[DFT (r2SCAN)] GaTaO4 (space group I4_1md), (110) facet: r2SCAN molecular adsorption energy of CH4 = -0.15 eV
[DFT (r2SCAN)] LaSm2SbO7 (space group Cmcm): density ρ = 7.03 g/cm³
[DFT (r2SCAN)] Ho2ScHfRe6Ir2 (space group P3m1): heat of formation = -0.51 eV atom⁻¹
[r2SCAN+D4] SiSbH (space group P-3m1), (10-11) facet: γ_surf = 0.29 J/m2
[r2SCAN+U] Y7Ni8AlF40 (space group P2): heat of formation = -3.43 eV atom⁻¹
[the study of adsorption in HSE06+D4 (starting from r2SCAN's structures)] Pt8AsTe7 (space group R3m), (0001) facet: energy of adsorption of hydrogen from D4-corrected HSE06 = -0.08 eV
[DFT (r2SCAN)] scheelite-type LuVO4 (space group I4_1/a): density ρ = 7.06 g/cm³, decomposition energy ΔEd (compound minus competing phases) = 20 meV per atom, cohesive energy = 6.59 eV atom⁻¹; vs experimental value: LuVO4 (zircon-type, I41/amd): density 6.266 g/cm³ (single crystal, 296 K, X-ray density, single-crystal X-ray diffraction)
[r2SCAN+rVV10] MoZn4In7Sn4Sb16 (space group P-4), (101) facet: γ_surf = 0.59 J/m2
[hybrid DFT (HSE06)] SrB2O4 (space group P21/c): calculated minimum direct band gap = 8.22 eV
[BEEF-vdW] CoNiBeSi (space group F-43m), H interstitial: change in the cell's net magnetic moment due to a single hydrogen interstitial = -3.68 μB
[DFT (r2SCAN)] NaLaSb2O7 (space group Imma), (010) facet: γ_surf = 1.45 J/m2
[DFT (r2SCAN)] Y17Zr2N21 (space group I4/mmm): density ρ = 5.88 g/cm³, decomposition energy ΔEd (compound minus competing phases) = 153 meV per atom, cohesive energy = 6.28 eV atom⁻¹, electronic DOS g(EF) = 0.09 per eV per atom
[r2SCAN+rVV10] ordered CdTe0.25Se0.75 (space group P-43m), (110) facet: electron affinity χ from a semilocal functional = 4.82 eV, E_vac − E_VBM (semilocal DFT) = 5.81 eV
[r2SCANh] BaSrCeO4 (space group Pnma): calculated minimum direct band gap = 3.05 eV, density ρ = 5.92 g/cm³, decomposition energy ΔEd (compound minus competing phases) = 53 meV per atom
[r2SCAN+rVV10] VSbO5 (space group P2_1/m): modulus of rigidity = 44 GPa, elastic modulus = 108 GPa
[DFT-PBEsol] Sc2TiTa2S (space group P4/nmm): modulus of rigidity = 56 GPa, elastic modulus = 142 GPa
[r2SCAN+U] ZnNiPt3O8 (space group R-3m): incompressibility = 104 GPa
[r2SCAN+U] YFe15InSi15O48 (space group P1): heat of formation = -2.49 eV atom⁻¹
[SCAN] NbVO5 (space group P4/n): magnetization M = 0.00 μB per atom
[r2SCAN+rVV10] ordered CuBSe0.5S1.5 (space group C2): cell volume per atom = 14.6 Å³ per atom
[r2SCAN+U] CuNbWO6 (space group R3): modulus of rigidity = 39 GPa, elastic modulus = 107 GPa
[HSE06, as a correction to r2SCAN] Ho2MgGeO6 (space group Pmc21), (110) surface (remark: 4f levels left out): E_vac − EC (HSE06) = 2.67 eV, HSE06 ionisation potential (IP) = 7.02 eV
[r2SCAN+rVV10] Th11O12Te10 (space group I4/mmm): incompressibility = 75 GPa
[DFT (r2SCAN)] TaNbW2 (space group Fm-3m), (331) surface: γ_surf = 3.22 J/m2
[DFT (r2SCAN)] ScRh3Au2 (space group P-3m1): calculated band gap = 0.00 eV
[DFT (r2SCAN)] cubic Sm2O3: heat of formation = -3.73 eV atom⁻¹; vs experimental value: formation enthalpy -1830 kJ/mol (C-type cubic (bixbyite), 298 K)
[DFT (r2SCAN)] Al2Si34C35O (space group Pmm2): modulus of rigidity = 194 GPa, elastic modulus = 450 GPa
[band alignment in G0W0 (on r2SCAN's bands)] TiSi(P2O7)2 (space group P-3), (10-10) surface (remark: about 2.6 eV less on a face of like energy): E_vac − E_VBM at the G0W0 level = 12.93 eV, G0W0 electron affinity of the most stable surface = 6.66 eV
[r2SCANh] K7NdIrTa7O24 (space group P1): cell volume per atom = 12.6 Å³ per atom
[r2SCAN+U] BeCr2O4 (space group Pnma), interstitial H: binding energy of a single interstitial H atom = -2.11 eV, effective volume of one added hydrogen atom = 7.7 Å3, change in the cell's net magnetic moment due to a single hydrogen interstitial = 1 μB
[r2SCAN+rVV10] PtGaSe (space group P2_13): cell volume per atom = 18.7 Å³ per atom
[DFT (r2SCAN)] Ta29AsN50 (space group Cm), (010) facet: ionization potential (IP) = 5.21 eV